Crystal  System  Functional  Remark  Result
non-crystalline In-Ga oxide of metal composition In:Ga = 2:1  O atom (bonded to 3 In and 1 Ga; to 2 In and 1 Ga without the defect; 3.01 Å from the defect) at an O vacancy holding two H (charge 0; as two H on metals; the missing O was bonded to 2 In and 2 Ga; nearest metals Ga at 2.0 Å, Ga at 2.0 Å, In at 2.6 Å, In at 2.6 Å and Ga at 3.5 Å)  LAK on r²SCAN geometries  such values missed their lab check; a learned potential made the glass  NQCC C_Q for ¹⁷O 3.62 MHz
non-crystalline Ga-Zn oxide of metal composition Ga:Zn = 5:1  O atom (bonded to 3 Ga; 3.03 Å from the defect) at an O vacancy (charge 0; the missing O was bonded to 3 Ga; nearest metals Ga at 1.4 Å, Ga at 1.6 Å, Ga at 2.6 Å, Ga at 3.3 Å and Ga at 3.3 Å)  LAK on r²SCAN geometries  such values missed their lab check; a learned potential made the glass; includes a lasting rearrangement of the glass  NQCC C_Q for ¹⁷O 2.62 MHz
non-crystalline Ga-Zn oxide of metal composition Ga:Zn = 2:1  O atom (bonded to 2 Ga and 2 Zn at 1.87 to 2.14 Å), pristine, quenched model 7  r2SCAN  such values missed their lab check; a learned potential made the glass  NQCC C_Q for ¹⁷O 2.58 MHz; ηQ 0.17
amorphous oxide with a metal composition of In:Ga:Zn = 2:3:1  O atom (bonded to 2 Ga and 1 Zn at 1.83 to 1.97 Å), pristine, quenched model 8  r2SCAN  such values missed their lab check; a learned potential made the glass  NQCC C_Q for ¹⁷O 5.39 MHz; ηQ 0.20